First-principles data

compound, symmetry, system, theory, remark, result, expt.
La4YSe5, "I4/mmm, tetragonal", "Te on the Se site (next to 6 La), 1-in-25 replacement", r2SCAN, -, unit-cell parameter a 4.285 Å; lattice parameter c 30.30 Å; ⟨d⟩ from the doped site to its 6 NNs 3.161 Å; change in cell volume per atom 0.838 %, -
ordered Hf0.25Zr0.75MnRhGe, "P-43m, cubic", -, HSE06, -, mixing enthalpy with respect to F-43m ZrMnRhGe and F-43m HfMnRhGe -0.301 meV per atom, -
SrV2O6, C2/m, "(010) surface, 3.6 Å film", r2SCAN+D3(BJ), -, EA 4.46 eV, -
V, Pm-3n, -, r2SCAN, -, unit-cell parameter a 4.764 Å; density 6.260 g/cm³; mean NN distance 2.452 Å; min. internuclear distance 2.382 Å, "V (bcc, Im-3m): density 6.1 g/cm³"
MnHfF6, Fm-3m, "neutral Hf vacancy, 32-atom cell", r2SCAN, -, mean radial displacement of the defect's first coordination shell (positive outward) 0.369 Å; maximum host-atom displacement 0.369 Å, -
W3Mo2, Fmmm, "(010) surface, 6.7 Å film", EAM (force field), -, specific surface energy 2.41 J/m2, -
stannite-type Cu2HgSnSe4, -, "Pb on the Sn site, 1-in-5 replacement", r2SCAN+rVV10, -, energy of substitution 0.56 eV, -
MgC2(110) slab, "P42/mnm, tetragonal", thickness t = 5.5 Å, r2SCAN+rVV10, -, ionization energy 6.56 eV, -
MgBeZn2O4, I-42m, "(100) surface, 11.0 Å film", BEEF-vdW, doubtful: it includes the strain energy of another functional's geometry, specific surface energy 2.62 J/m2, -
CuAuF5, C2/c, "O substituting for F (next to 1 Au), 1 in 20", LDA+U, -, theoretical highest occupied to lowest unoccupied eigenvalue gap 0.061 eV, -
Na2ZrCl6, R-3, "sheet, 1 layer", HSEsol, doubtful, conduction-band effective mass 2.38 m_e, -
B3NPAs(010) slab, "Cm, monoclinic", thickness t = 4.4 Å, HSE06, -, theoretical minimum direct band gap 0.974 eV, -
TaNb3W2C3, P3m1, "neutral W-on-Nb antisite (site 3 of 3), 36-atom cell, from the pure elements", r2SCAN+SOC, -, formation energy 0.93 eV, -
Hf2GaN, "P63/mmc, hexagonal", -, r2SCAN, -, electronic DOS in a window of about ±0.4 eV centered on the Fermi energy 0.295 states/eV per atom, -
SrZn4Si3, "P4/mmm, tetragonal", "neutral interstitial Zn, pure-element reservoirs, 32-atom supercell", r2SCAN+SOC, doubtful: it includes the strain energy of another functional's geometry, formation energy 1.62 eV, -
Sc2Se2Te, Immm, -, LDA, -, conduction-band effective mass 0.57 m_e, -